DFT results

## a free-standing (110) film of 6 cation layers cut from tetragonal (P42/nmc) HfO2, indexed on a 3.6 × 3.6 × 5.2 Å cell, with 1 HCl taken up on each face per 26 Å² cell
one-shot HSE06 on r2SCAN+rVV10 orbitals and geometries results
remark: not checked against measurements; the film left that phase as it relaxed, and what it became depends on the search
excess energy per surface area (mean of both faces, relative to the crystal and free HCl at 0 K): -0.005 J/m²
energy relative to the bulk monoclinic (P21/c) phase and free HCl at 0 K: 154.1 meV per cation

## freestanding (100)-oriented tetragonal ZrO2 (P42/nmc) thin film with a thickness of 8 cation layers, bare surfaces, 2 × 1 lateral supercell, indices for lattice parameters 3.6, 3.6 and 5.2 Å
PBEsol on r2SCAN+rVV10 geometries results
remark: not checked against measurements; the film left that phase as it relaxed, and what it became depends on the search
excess energy per surface area (mean of both faces, relative to the crystal): 1.193 J/m²
energy relative to the bulk monoclinic (P21/c) phase: 426.9 meV per cation
magnitude of the difference between its faces' vacuum levels: 0.00 eV

## freestanding (001)-oriented tetragonal Hf0.5Zr0.5O2 (P42/nmc) thin film with a thickness of 6 cation layers, cations ordered in alternating Hf and Zr planes, 1 H2O added to each face of the 26 Å² surface cell, Miller indices for a 3.6 × 3.6 × 5.2 Å cell
r2SCAN on r2SCAN+rVV10 geometries results
remark: not checked against measurements; the film left that phase as it relaxed, and what it became depends on the search
excess energy per surface area (mean of both faces, relative to the crystal and free H2O at 0 K): 0.179 J/m²
energy relative to the bulk monoclinic (P21/c) phase and free H2O at 0 K: 161.4 meV per cation